First-principles data

compound, symmetry, case, theory, remark, result
BN, F-43m, "coherent twin boundary on (111), a rotation twin, under 2% compressive biaxial strain in the plane", HSE06 on r2SCAN geometries, not checked against measurements, fault energy 66.6 mJ/m²
GaAs, F-43m, "antiphase boundary on (110), after sliding sideways from the ideal structure, under 3% tensile strain along the plane's normal, counting the work against that constant stress", HSE06 on r2SCAN geometries, not checked against measurements, fault energy 480 mJ/m²
intrinsic (111) stacking fault in compositionally disordered zinc-blende CdTe0.667Se0.333, -, without segregation, HSE06 on r2SCAN geometries, the same calculation in r2SCAN missed its lab check, fault energy 6.2 mJ/m²
MoSi2, I4/mmm, "stacking fault on (110), with a shift of 1/4[1-11]", RPBE on r2SCAN geometries, the same calculation in r2SCAN missed its lab check, fault energy 284 mJ/m²
GaP, F-43m, "antiphase boundary on (110), after sliding sideways from the ideal structure, under 2% tensile biaxial strain in the plane", HSE06 on r2SCAN geometries, not checked against measurements, fault energy 557 mJ/m²
ZnTe, F-43m, "twin lamella three spacings thick on (111), both faces together", r2SCAN, not checked against measurements, fault energy 22.0 mJ/m²; fault energy before relaxation 22.7 mJ/m²
InAs, F-43m, "coherent twin boundary on (111), a rotation twin, with 10×10²⁰ free electrons per cm³", PBEsol on r2SCAN geometries, not checked against measurements, fault energy 23.9 mJ/m²
PbS, Fm-3m, coherent twin boundary through the anions on (111), PBEsol on r2SCAN geometries, not checked against measurements, fault energy 148 mJ/m²
AlAs, F-43m, "intrinsic stacking fault on (111), under 3% tensile strain along the plane's normal, counting the work against that constant stress", r2SCAN, not checked against measurements, fault energy 17.6 mJ/m²
Pt, Fm-3m, intrinsic stacking fault on (111), r2SCAN, -, fault energy 336 mJ/m²; fault energy before relaxation 368 mJ/m²
HfN, Fm-3m, coherent twin boundary through the anions on (111), RPBE on r2SCAN geometries, not checked against measurements, fault energy 931 mJ/m²
InN, P6_3mc, inversion domain boundary of the type IDB* on (10-10), LDA on r2SCAN geometries, not checked against measurements, fault energy 228 mJ/m²
AlN, P6_3mc, I2 stacking fault on (0001), r2SCAN, -, fault energy 213 mJ/m²; fault energy before relaxation 226 mJ/m²
NbC, Fm-3m, coherent twin boundary through the anions on (111), RPBE on r2SCAN geometries, not checked against measurements, fault energy 599 mJ/m²
Os, P63/mmc, I1 stacking fault on (0001), PBEsol on r2SCAN geometries, not checked against measurements, fault energy 410 mJ/m²
GaN, P6_3mc, inversion domain boundary of the type IDB* on (10-10), r2SCAN, not checked against measurements, fault energy 323 mJ/m²